formula	symmetry	case	method	remark	result
one Si atom replacing C in the vicinity of the Al2O3/4H-SiC(0001) interface	-	3.2 Å into 4H-SiC from interface 2 (C face, (000-1), 4H-SiC/Al2O3), site bonded to 4 Si	HSE06	one site in one model	net magnetic moment (spin only) in charge state +1 1 Bohr magnetons; d_min of the Si atom (bond to Si, q = +1) 2.184 Å; Q(Si) from IAO analysis, charge state +1 -0.13 e; largest atomic Hirshfeld spin population, on Si, charge state +1 0.21 Bohr magnetons
clean hexagonal La2O3(0001)	-	etch step CH2F2(g) → CH2F (on 1 La and 1 O) + F (on 3 La), with the surface's La-O formed (CH2F2 breaking its C-F bond), simulation box with 1.20 nm² in-plane area	HSE06-D3(BJ)//r2SCAN+rVV10	not checked against measurements; a lower path may exist	E(TS) − E(adsorbed reactants) 2.28 eV; transition state energy ETS referenced to the free reactants 1.90 eV; activation energy of the reverse reaction 3.79 eV; overall activation energy (maximum energy increase from any state to any subsequent state) 2.28 eV
unpassivated (110) face of rutile-structured TiO2	-	ordered monolayer of the phosphonic acid C18H39O3P (R-PO(OH)2 → RPO3H* + H*, R = octadecyl, H* on a surface anion), molecular coverage 5.23 nm⁻², 2 per periodic cell	BEEF-vdW on rev-vdW-DF2 geometries	not checked against measurements; sensitive to the slab's thickness; not every molecule is bonded to the surface; protons moved, so the layer isn't quite the equation's product	monolayer formation energy per molecule from the uncoated substrate and the vapor (negative values favorable) -2.32 eV
bare Mo(110)	-	band of the bend of NH bonded to three Mo (2 modes per cell) at the reacting site after the step NH2* → NH* + H* (earlier: NH2 is adsorbed alone), 1.1 nm² cell	r2SCAN+rVV10	such values missed their lab check in r2SCAN+rVV10; the product may have lower forms	mean harmonic wavenumber weighted by IR intensity 668 cm⁻¹; harmonic frequency with H replaced by D 496 cm⁻¹
pristine Ru(0001)	-	ordered monolayer of the phosphonic acid C7H9O3P (R-PO(OH)2 → RPO3H* + ½ H2, R = benzyl), molecular coverage 3.97 nm⁻², 2 per periodic cell	rev-vdW-DF2	this kind of calculation missed its lab check; such changes were mostly too negative	WF shift vs. uncoated substrate -2.34 eV
chlorine-modified α-MoO3(010) (1.5 O/nm² of the bare surface replaced, each by 2 Cl)	-	periodic surface cell, 1.29 nm² in area	r2SCAN+rVV10	a rebuilt layer, which a real surface needn't reach; the slab may be too thin	nbb,broken per simulation cell 1
short-circuited metal-insulator-metal stack of Rh(110), monoclinic P21/c ZrO2(001) and Rh(110)	-	8 cation monolayers, lattice of the polar phase, twofold axis a pointing along the polar phase's long axis, fcc Rh pseudomorphically strained to the film, abrupt interfaces, one domain	LDA on r2SCAN+rVV10 geometries	not checked against measurements	energy relative to the same capacitor with the film in the polar phase -30 meV per formula unit; ΔE_interfaces+field relative to the polar capacitor 0.07 J/m2
ordered Mg0.75Cd0.25Te	P-43m	Pd_Mg, atomically ordered alloy	r2SCAN+rVV10	this charge state isn't settled	shortest Pd–Te separation, defect charge +1 2.67 Å; off-centre displacement of the Pd atom at charge +1 0.01 Å; shortest Pd–Te separation, defect charge 0 2.68 Å; off-centre displacement of the Pd atom at charge 0 0.16 Å